Simulation summary

When interstitial F at the (114)[1-10] symmetric tilt grain boundary in C11b MoSi2 (one solute atom per 0.81 nm²) is calculated with DFT (r2SCAN) (remark: not checked against measurements; the host has moments that may be an artifact; the fracture surfaces are metastable), the Δ(2γ_int) per solute atom in the Rice-Wang model, solute in the as-cleaved position (negative = embrittling) is -2.73 eV, the ΔW_sep per unit area, no solute redistribution after cleavage is -0.54 J/m^2 and the free-surface segregation energy of an interstitial solute in bulk MoSi2, solute at its post-cleavage position without relocation (negative if favourable) is -6.16 eV.

We ran DFT (r2SCAN) on Ta at the Cu(111)/Ru(0001) coincidence interface (A = 0.72 nm² per solute, coincidence lattice of 13:12 surface meshes, azimuthal rotation 16.1°, Ru strained by -2.7% and -2.7%) (remark: this method missed its lab check; an idealized interface, with no sites tried inside the Ru; the conductor would break within itself first) and found that its Rice-Wang change in work of separation per solute atom, solute on the Ru fracture surface (negative if embrittling) is 0.71 eV and its change in work of separation per unit area (solute on the Ru fracture surface) is 0.16 J/m^2.

When Nb at the Σ5 (210)[001] symmetric tilt grain boundary in bcc Mo (one solute atom per 0.89 nm²) is calculated with DFT (PBEsol) (remark: only its sign in r2SCAN was checked against measurements), the ΔW_sep per solute atom (Rice-Wang), solute at the most stable site of either fracture surface, negative for embrittlement is -0.02 eV.

We ran DFT (PBEsol) on interstitial O at the coincidence interface of C54 TiSi2(001) with Si-terminated 3C-SiC(111) (0.59 nm² per solute atom, 3:7 coincidence of surface unit cells, 10.7° in-plane rotation, strain in SiC of 1.6% and 1%, a-axis shortest and c-axis longest) (remark: the same calculation in r2SCAN missed its lab check; an idealized interface, with no sites tried inside the SiC) and found that its Δ(2γ_int) per solute atom in the Rice-Wang model, solute on the TiSi2 fracture surface (negative = embrittling) is -1.21 eV.

When Sc solute atom at the [1-10]-axis Σ11 symmetric tilt CSL boundary on the (113) plane of fcc Cu (1 solute atom per 0.85 nm²) is calculated with RPBE (remark: only its sign in r2SCAN was checked against measurements), the ΔW_sep per solute atom (Rice-Wang), solute at the most stable site of either fracture surface, negative for embrittlement is 0.10 eV.

When interfacial W in the Mo(110)/N-TiN(111) coincidence interface (N-terminated TiN) (one impurity atom per 0.98 nm², near-coincidence match of 14:13 surface cells, in-plane rotation 0.8°, misfit accommodated by straining TiN 0.2% and -2.7%) is calculated with DFT (r2SCAN) (remark: this method missed its lab check; an idealized interface, with no sites tried inside the TiN; the fracture surfaces are metastable), the Rice-Wang change in work of separation per solute atom, solute on the Mo fracture surface (negative if embrittling) is 0.00 eV and the change in work of separation per unit area (solute on the Mo fracture surface) is 0.00 J/m^2.

We ran DFT (PBEsol) on Ti solute at the Σ9(221)[1-10] STGB in fcc Rh (1 solute atom per 0.87 nm²) (remark: only its sign in r2SCAN was checked against measurements) and found that its ΔW_sep per solute atom (Rice-Wang), solute at the most stable site of either fracture surface, negative for embrittlement is -0.27 eV.

We ran DFT (r2SCAN) on interstitial H at the coincidence interface of tetragonal MoSi2(110) with Ti(0001) (A = 0.71 nm² per solute, coincidence lattice of 4:9 surface meshes, azimuthal rotation 0.1°, Ti strained by 2.8% and 2.5%) (remark: this method missed its lab check; an idealized interface, with no sites tried inside the Ti; the conductor would break within itself first) and found that its Δ(2γ_int) per solute atom in the Rice-Wang model, solute on the MoSi2 fracture surface (negative = embrittling) is 0.41 eV and its solute-induced change in the work of separation per unit area, with the solute left on the MoSi2 fracture surface is 0.09 J/m^2.